With DFT (PBEsol), we obtain for rutile VO2 (space group P42/mnm) a net magnetization of 0.33 μB/atom. Calculations on cubic cobalt(II) oxide (space group Fm-3m) (-1.6% (110) biaxial strain) with DFT (PBEsol) (remark: not the ground state) yield a net magnetization of 1.34 μB/atom. With PBEsol+SOC, we obtain for UNi<sub>2</sub>B<sub>2</sub>C (space group I4/mmm) a net magnetization of 0.00 μB/atom. With HSE06 hybrid DFT, we obtain for the Fe-Co-Ni compound Fe<sub>3</sub>Co<sub>3</sub>Ni (space group I4mm) (-2.4% (110) biaxial strain) a net magnetization of 2.20 μB/atom. Calculations on the Mn-Pt compound Mn<sub>4</sub>Pt<sub>5</sub> (space group I4/mmm) with r2SCAN meta-GGA (remark: not the ground state) yield a net magnetization of 1.99 μB/atom. With HSE06 hybrid DFT, we obtain for yttrium chromite (space group Pnma) (remark: not the ground state) a net magnetization of 0.60 μB/atom. Calculations on La<sub>2</sub>Ni<sub>3</sub>MnSi<sub>4</sub> (lanthanum nickel manganese silicide) (space group P-4m2) (same cell size and shape as La<sub>2</sub>Ni<sub>3</sub>MnGe<sub>4</sub>) with MS-B86bl yield a net magnetization of 0.34 μB/atom. Calculations on CdSrCrSnO<sub>6</sub> (space group F-43m) with r2SCAN meta-GGA yield a net magnetization of 0.20 μB/atom. With DFT-LDA, we obtain for Co<sub>6</sub>BGa<sub>2</sub> (space group P-62m) (FM) a net magnetization of 0.59 μB/atom. Calculations on the Ni-Cu compound Ni<sub>4</sub>Cu<sub>3</sub> (space group I4/mmm) (-0.75% (001) biaxial strain) with DFT (PBEsol) yield a net magnetization of 0.25 μB/atom. Calculations on the Re-Ni-Sn compound ReNiSn (space group P-43m) (at 15 GPa) with MS0 yield a net magnetization of 0.10 μB/atom. With DFT-LDA, we obtain for PbCrF<sub>6</sub> (lead chromium fluoride) (space group Fm-3m) a net magnetization of 0.25 μB/atom. Calculations on MnIn2Al6 (space group P-62c) with DFT (PBEsol) yield a net magnetization of 0.30 μB/atom. With PBEsol+SOC, we obtain for Ag<sub>2</sub>FeCuP<sub>2</sub>O<sub>8</sub> (space group P-4) ([001] axis strained uniaxially by +3%) a net magnetization of 0.36 μB/atom. With r2SCAN meta-GGA, we obtain for NdCuSi (neodymium copper silicide) (space group P4/nmm) a net magnetization of 1.08 μB/atom. With r2SCAN meta-GGA, we obtain for Zn<sub>2</sub>VSe<sub>4</sub> (zinc vanadium selenide) (space group I-4) a net magnetization of 0.14 μB/atom. With r2SCAN meta-GGA, we obtain for MoP2 (space group Pa-3) a net magnetization of 0.77 μB/atom. Calculations on MgMnO<sub>3</sub> (magnesium manganese oxide) (space group Cmcm) with LDA+U (remark: not the ground state) yield a net magnetization of 0.60 μB/atom. With DFT (PBEsol), we obtain for LaMoO<sub>4</sub> (lanthanum molybdenum oxide) (space group I4<sub>1</sub>/amd) a net magnetization of 0.16 μB/atom. Calculations on the Ru-Co-Pt-Cu compound Ru<sub>2</sub>CoPt<sub>4</sub>Cu (space group P4/mmm) with DFT-LDA yield a net magnetization of 0.41 μB/atom. Calculations on Ti<sub>3</sub>PtO (titanium platinum oxide) (space group Pm-3m) with r2SCAN meta-GGA (remark: doubtful) yield a net magnetization of 0.24 μB/atom. With HSE03, we obtain for the Fe-Zn-Ga compound Fe<sub>4</sub>ZnGa<sub>3</sub> (space group R-3m) a net magnetization of 1.37 μB/atom. Calculations on KLiVF<sub>6</sub> (potassium lithium vanadium fluoride) (space group P312) with r2SCAN meta-GGA yield a net magnetization of 0.11 μB/atom. With r2SCAN meta-GGA, we obtain for the Mn-Ni-Al compound MnNi<sub>5</sub>Al<sub>4</sub> (space group P4/mmm) a net magnetization of 0.47 μB/atom.